| compound | symmetry | method | result | observed |
|---|---|---|---|---|
| Si3PH6 | I213 | r²SCAN | volumetric mass density 0.45 g/cm³; energy above the convex hull of competing phases 32 meV/atom; cohesive energy per atom 3.15 eV/atom | - |
| ThMn2CoGe | I4mm | r²SCAN | volumetric mass density 8.75 g/cm³; cohesive energy per atom 4.53 eV/atom; density of states at the Fermi level 0.68 per eV per atom | - |
| NiAs-type CoSb | P63/mmc | r²SCAN | volumetric mass density 8.97 g/cm³; energy above the convex hull of competing phases 68 meV/atom; density of states at the Fermi level 0.49 per eV per atom | density = 8.8 g/cm³ (hexagonal, 298 K) |
| V3CAs | Cmcm | r²SCAN | volumetric mass density 6.65 g/cm³; energy above the convex hull of competing phases 20 meV/atom; cohesive energy per atom 5.50 eV/atom; density of states at the Fermi level 0.66 per eV per atom | - |
| NaCuTe | Pnma | r²SCAN+rVV10 | volumetric mass density 5.54 g/cm³; cohesive energy per atom 3.15 eV/atom | - |
| ZnBeMn6C2 | Fm-3m | r²SCAN | volumetric mass density 5.80 g/cm³; cohesive energy per atom 4.04 eV/atom; density of states at the Fermi level 0.369 per eV per atom | - |
| GaTlF4 | I4/mcm | GGA-PBE | volumetric mass density 6.15 g/cm³; energy above the convex hull of competing phases 6 meV/atom; cohesive energy per atom 3.91 eV/atom | - |
| W2Ba4K2O11 | P1 | r²SCAN | volumetric mass density 5.86 g/cm³; cohesive energy per atom 5.72 eV/atom | - |
| Tl3Mg3Gd2 | Fmmm | r²SCAN | volumetric mass density 8.26 g/cm³; energy above the convex hull of competing phases 42 meV/atom; cohesive energy per atom 2.71 eV/atom; density of states at the Fermi level 0.50 per eV per atom | - |
| BaSbO3 | Fm-3m | r²SCAN | volumetric mass density 6.68 g/cm³; cohesive energy per atom 4.82 eV/atom | - |
| Sn2LaKO6 | I-42m | r²SCAN+rVV10 | volumetric mass density 6.47 g/cm³; cohesive energy per atom 5.34 eV/atom | - |
| PdBi2Li8O10 | C2/m | r²SCAN | volumetric mass density 5.68 g/cm³; energy above the convex hull of competing phases -2 meV/atom; cohesive energy per atom 4.02 eV/atom | - |